Computed values

| Crystal | Space group | Case | Method | Remark | ΔH_f [eV/atom] |
|---|---|---|---|---|---|
| PtTe | R-3m | - | LDA | doubtful: it includes the strain energy of another functional's geometry | -0.34 |
| Sn₂SSe₂Te | No. 6 | - | r2SCAN+D3(BJ) | - | -0.38 |
| InAlLi₂Se₄ | No. 82 | - | r²SCAN | - | -1.16 |
| Ga₄In₂As₅P | No. 8 | - | r²SCAN | - | -0.42 |
| WTa₂Hf₂C₅ | No. 44 | - | PBEsol | - | -0.66 |
| Cd₃Mg₃Se₄S₂ | No. 8 | - | PBE+D2 | doubtful: it includes the strain energy of another functional's geometry | -0.83 |
| Hf3CN2 | P2/m | - | PBEsol | - | -1.72 |
| TaWS4 | Pmma | sheet, 1 layer | r2SCAN+SOC | doubtful: it includes the strain energy of another functional's geometry | -1.03 |